DFT results

| Formula | Symmetry | Functional | Result |
|---|---|---|---|
| ScZr2Ru4Ga | No. 166 | r2SCAN | electron–phonon mass-enhancement parameter λ 0.23; Σλ_ν/λ for the three lowest phonon branches (ν = 1–3) 26 %; superconducting critical temperature Tc 0.00 K; superconducting critical temperature Tc (anisotropic calculation) 0.00 K; renormalized Sommerfeld coefficient γ0(1 + λep) 11 mJ/(K² mol of formula units); spin-summed density of states at the Fermi energy 0.46 per eV per atom |
| BaPtRhO6 | P312 | r2SCAN | arithmetic mean of the phonon frequencies 346 cm^-1; Debye temperature from the mean phonon frequency 664 K; largest phonon band gap 56 cm^-1; zero-point energy correction 64.4 meV atom⁻¹; constant-volume specific heat capacity at 298 K 0.325 kJ/(kg K) |